- clean W(110) + 7.1 H/nm², recoil ejection of H from the surface, hydrogen at the very top of the slab, attached through 3 H–W bonds, recoiling perpendicularly outward, 0 K, 0.85 nm² cell: r2SCAN molecular dynamics (remark: this method missed its lab check on differences between elements' cohesive energies) threshold recoil energy 3.17 eV, ratio of threshold recoil energy to frozen-atom removal energy 1.01
- hydroxylated wurtzite ZnO(0001) surface with 5.6 OH per nm² in bridge sites, N atom (bonded to 2 H and N, and to Zn of the surface; donating an H bond to O; one of 2 alike) of intact adsorbed N2H4, surface concentration Γ = 0.92 nm⁻²: PBEsol ΔSCF on r2SCAN+rVV10 geometries (remark: the slab has an unscreened polarization field; the slab's own field lowers the top's lines by roughly 0.2 eV against the substrate's; a bond of the surface opens) binding energy E_b of the nitrogen 1s level with respect to the vacuum level of the surface without adsorbates (calibrated to one measured line) 404.19 eV
- low-cristobalite SiO2(101) carrying 4.9 single silanol (≡Si–OH) sites per nm², etch step (*CH2)2(*O)SiF + HF(g) + NH3(g) → (*CH2)2SiF2 + *OH + NH3(g) (HF breaking the Si-O back bond, with NH3 as the proton's relay; CH2 in place of two of the site's O neighbours), A_cell = 1.63 nm²: transition-state theory on HSE06-D3(BJ)//r2SCAN+rVV10 with a CCSD(T) cluster correction (remark: r2SCAN+rVV10 missed its lab check on barriers) log10 of the elementary-step rate constant in s⁻¹ from the adsorbed state at T = 25 °C -18.3, log10 of the elementary-step rate constant in s⁻¹ from the adsorbed state at T = 250 °C -6.0, log10 of the elementary-step rate constant in s⁻¹ from the adsorbed state at T = 600 °C 0.5
- Si on Hf's site near the interface of HfO2/SiO2 on Si(001), 0.1 Å deep in a-SiO2 beyond interface no. 3 (second interface of SiO2 with HfO2), site bound to 7 O: TASK (remark: one site in one model; shallow levels aren't counted; includes a wider rearrangement of the stack) stable charge q for E_V ≤ E_F ≤ E_C of Si 0.00 e
- bulk BP (F-43m) in which Si substitutes for 3.12% of the P (N_Si = 1.3×10²¹ cm⁻³), periodic dopants in the neutral charge state, lattice vectors of the r2SCAN-relaxed undoped host, spin-orbit effects omitted: DFT (r2SCAN) (remark: not checked against measurements) hole–dopant scattering potential (rms matrix element × cell volume) for states 0.69 Å⁻¹ apart and 0.43 eV from the band edge 60 eV Å³
- carbon at an interstitial site near the interface of nitrided SiO2 with the polar basal faces of 4H-SiC, 5.6 Å into the amorphous SiO2 from interface 2, the C face, (000-1), of 4H-SiC against nitrided SiO2, bonded to 2 O + 1 Si at charge +2, bonded to 1 O + 2 Si at charge -2: DFT (r2SCAN) (remark: one site in one model; includes a wider rearrangement of the stack; its rebonding leaves an atom further out short of a bond; involves a charge that breaks a bond of the interface's own; the defect moves or rebonds away from this site; not converged with the cell's size; the same calculation in HSE06 missed its lab check) thermodynamic transition level ε(0/-1) relative to the 4H-SiC valence band maximum 1.93 eV, thermodynamic transition level ε(-1/-2) relative to the 4H-SiC valence band maximum 2.56 eV
- a-In2O3, O atom (bonded to 4 In; 3.46 Å from the defect) at an O vacancy (charge +2; the missing O was bonded to 3 In; nearest metals In at 2.1 Å, In at 2.2 Å, In at 2.4 Å, In at 2.8 Å and In at 3.3 Å): LAK on r2SCAN geometries (remark: such values missed their lab check; a learned potential made the glass) ¹⁷O C_Q -2.94 MHz
- gas-phase ligand exchange Co(Me-amd)2 + AlH3 → CoH(Me-amd) + AlH2(Me-amd), Me-amd: N,N'-dimethylacetamidinate: PW6B95-D3(BJ)//ωB97X-D3(BJ) (remark: not checked against measurements) enthalpy change from reactants to products at 298 K -60.9 kJ/mol
- polar Pca2₁ HfO2 with cation-site fractions of 6.25% Sr and 6.25% Mo, zero external stress, random alloy modelled by one Hf28Sr2Mo2O64 SQS: r2SCAN+rVV10 (remark: not checked against measurements) one third of the trace of the optical dielectric tensor 4.94
- Al(CH3)ClI* → Al(CH3)Cl* + I*, Al/Cu-terminated η2-CuAl(001), axes b < c < a: harmonic transition-state theory on rev-vdW-DF2 (remark: this method missed its lab check on barriers) decadic logarithm of the forward rate coefficient in s⁻¹ at 200 °C 8.4, decadic logarithm of the forward rate coefficient in s⁻¹ at 300 °C 9.2, decadic logarithm of the forward rate coefficient in s⁻¹ at 400 °C 9.7, log10 of the reverse rate constant in s⁻¹ at 300 °C, per site at unit coverages 9.1, common logarithm of the reaction probability per molecule striking the surface from the gas at 300 °C 0.0
- single H trapped at an O vacancy in amorphous Sn–Zn–O with an Sn:Zn cation ratio of 1:2, 0 charge state, H–Sn bond length 1.75 Å, shortest H···O distance 2.57 Å: DFT (r2SCAN) (remark: a learned potential made the glass) Bader charge on H -0.38 e
- excess Ir atom in borophosphosilicate glass with B/Si = 3/14 and P/Si = 2/14, E_F at midgap: DD-PBE0 on r2SCAN geometries (remark: not checked against measurements; the glass is a bond-switching model) most stable charge state 1 e
- orthorhombic MgZnO2 (Pmc2_1, orthorhombic), Ir(Mg), ordered alloy, elemental reference states for all atomic chemical potentials: hybrid DFT (HSE06) (remark: a hybrid suits this metal reservoir poorly; not checked against measurements) defect formation enthalpy with the Fermi energy at midgap 7.15 eV, ground-state defect charge for E_F − E_V = E_g/2 1 e, energy of formation for net charge +3 with the electron chemical potential at the VBM 2.37 eV, energy of formation for net charge +2 with the electron chemical potential at the VBM 3.51 eV, energy of formation for net charge +1 with the electron chemical potential at the VBM 5.21 eV, energy of formation for net charge 0 with the electron chemical potential at the VBM 7.89 eV
- tetragonal MgZnSe2 (P-4m2, tetragonal), Hf(Mg), alloy with an ordered atomic arrangement: DD-RSH-CAM d_min(Hf–Se), q = +2 2.53 angstrom, Hf off-site displacement, q = +2 0.00 angstrom, d_min(Hf–Se), q = +1 2.57 angstrom, Hf off-site displacement, q = +1 0.01 angstrom, d_min(Hf–Se), q = 0 2.54 angstrom, Hf off-site displacement, q = 0 0.40 angstrom
- amorphous In-Zn oxide (In:Zn = 1:1), O atom (neighbours Zn at 1.91 Å (which has 4 O), Zn at 2.00 Å (4 O), Zn at 2.01 Å (4 O), In at 2.13 Å (4 O); 2.89 Å from the defect) at an O vacancy (charge 0; the missing O was bonded to 1 In and 2 Zn; nearest metals Zn at 1.4 Å, Zn at 1.7 Å, In at 1.9 Å, Zn at 3.4 Å and Zn at 3.5 Å): r2SCAN ΔSCF (remark: not checked against measurements; a learned potential made the glass) O 1s core-level binding energy shift relative to the O average in the defect-free film 0.09 eV
- NaCl-type GaN with 16.7% Zn and 16.7% Sn substitution on the cation sublattice, zero external stress, random alloy modelled by one Ga32Zn8Sn8N48 SQS: r2SCAN+rVV10 (remark: not checked against measurements) cell parameter a 4.304 angstrom